r²SCAN run on BeSe in F-43m, slip by 1/2[1-10] on (110) finished: slip vector magnitude = 3.651 Å
r²SCAN run on wolfram in Pm-3n, glide by [100] on the (001) slip plane, glide plane in the 1.26 Å interlayer gap finished: slip vector magnitude = 5.054 Å
r²SCAN run on InP in F-43m, slip by 1/6[11-2] on (111), in the glide set, with 10×10²⁰ free electrons per cm³ finished: slip vector magnitude = 2.412 Å
r²SCAN run on cobalt disilicide in Fm-3m, 1/2[1-10](110) slip, glide plane in the 1.88 Å interlayer gap finished: slip vector magnitude = 3.759 Å
r²SCAN run on ScN in Fm-3m, slip by 1/2[110] on (001), between atomic planes 2.25 Å apart finished: slip vector magnitude = 3.180 Å
r²SCAN run on zinc telluride in F-43m, 1/6[11-2](111) slip, slip between the closely spaced atomic planes (glide set) finished: slip vector magnitude = 2.496 Å
r²SCAN run on gallium monoarsenide in F-43m, 1/2[1-10](111) slip, shuffle-set slip finished: slip vector magnitude = 4.008 Å
r²SCAN run on SiC in P63mc, slip by 1/3[-1100] on (0001), 4H polytype, in the glide set, with 2×10²⁰ free holes per cm³ finished: slip vector magnitude = 1.777 Å
r²SCAN run on BN in P63mc, slip by 1/3[-12-10] on (10-10), between atomic planes 0.73 Å apart, between its closer planes finished: slip vector magnitude = 2.544 Å
r²SCAN run on cadmium(II) telluride in F-43m, 1/2[1-10](111) slip, slip between the closely spaced atomic planes (glide set) finished: slip vector magnitude = 4.637 Å
r²SCAN run on ZnS in F-43m, slip by 1/2[1-10] on (111), in the shuffle set, under 3% compressive strain along the plane's normal, counting the work against that constant stress finished: slip vector magnitude = 3.812 Å
r²SCAN run on zinc metal in P6_3/mmc, 1/3[-12-10](10-10) slip finished: slip vector magnitude = 2.604 Å